Rh3Te2 (Ibam) | r²SCAN | worst-axis ρ_0λ: 19.7 ×10⁻¹⁶ Ω m²
ordered Ta0.25Nb0.75Zn2 (P3m1) | r²SCAN | worst-axis ρ_0λ: 32.9 ×10⁻¹⁶ Ω m²
MnNiP (Pnma) | r²SCAN | worst-axis ρ_0λ: 29.1 ×10⁻¹⁶ Ω m²
Ca3Au9Zn2 (Immm) | r²SCAN | worst-axis ρ_0λ: 17.7 ×10⁻¹⁶ Ω m²
LaAu5In (P4/nmm) | r²SCAN | worst-axis ρ_0λ: 16.0 ×10⁻¹⁶ Ω m²
Sr2MgPt3As4 (P-4m2) | r²SCAN | worst-axis ρ_0λ: 54.2 ×10⁻¹⁶ Ω m²
Nb4V2C3P3 (C2/c) | r²SCAN | worst-axis ρ_0λ: 17.5 ×10⁻¹⁶ Ω m²
YMgAg (Pnma) | r²SCAN | worst-axis ρ_0λ: 30.8 ×10⁻¹⁶ Ω m²
Ba2ZnSbS5 (Cmc21) | r²SCAN+rVV10 | worst-axis ρ_0λ: 80.0 ×10⁻¹⁶ Ω m²
LaNiCu4 (P-6m2) | r²SCAN | worst-axis ρ_0λ: 20.1 ×10⁻¹⁶ Ω m²
MgMn2Ga2 (P4/mbm) | r²SCAN | worst-axis ρ_0λ: 33.2 ×10⁻¹⁶ Ω m² | current spin polarisation P: 51 %
Na2SnBr5 (Cmcm) | r²SCAN+rVV10 | worst-axis ρ_0λ: 775 ×10⁻¹⁶ Ω m²